Computed values

diffusion of the Ru self-interstitial along the Σ9 (221)[1-10] symmetric tilt grain boundary in CsCl-type RuAl by r2SCAN meta-GGA (remark: not checked against measurements) → E_seg relative to the same defect in bulk RuAl (negative = bound) -4.04 eV
B-doped silica glass with B/Si = 4/15 (simulated as Si₃₀B₈O₇₂), reaction Si-O + HF → Si-F + H-O of one molecule with one Si-O bond, at the TS for cleavage of one typical Si–O bond (length 1.63 Å, Si–O–Si angle 124°, Si center bound to 4 O, departing O to 2 Si) by r²SCAN+rVV10 (remark: the glass is a bond-switching model; the highest of 2 saddles) → imaginary frequency ν‡ with the rest of the glass network frozen 451 cm-1, interatomic distance from the attacked Si center to the leaving-group O 1.78 angstrom, Si···F separation of the attacked centre and the guest molecule's F 1.91 angstrom, r(F_mol···H_transferred) 1.31 angstrom, r(leaving O···transferred H) 1.10 angstrom
Si₃Ge:Ga (P-4m2, 4.17% of Si sites, [Ga] = 1.5×10²¹ cm⁻³), ordered alloy, periodic array of neutral dopants, site beside 2 Si and 2 Ge, at the undoped r2SCAN lattice, site symmetry mm2, no spin-orbit coupling by TASK on r²SCAN geometries (remark: not checked against measurements; another form is close in energy, and other methods may prefer it) → band velocity at the Fermi surface normalized to the undoped band's (corrected for the dopant array's band folding) 1.01, unfolded spectral weight at the Fermi level 81 %, Ga contribution to the band at the Fermi level 8.7 %, replaced-atom character of the undoped band at the Fermi surface 2.8 %
CoSi₂(111) without adsorbates, its outer trilayer consisting of one Co plane between two Si planes, O atom (bonded to H and C, and to Si of the surface) of intact adsorbed MeOH, adsorbed at an areal density of 0.91/nm² by r²SCAN ΔSCF on r²SCAN+rVV10 geometries (remark: its lab check passed, but had no case like this) → binding energy of the O 1s photoemission line (zero at the Fermi level, calibrated using one measured line) 534.23 eV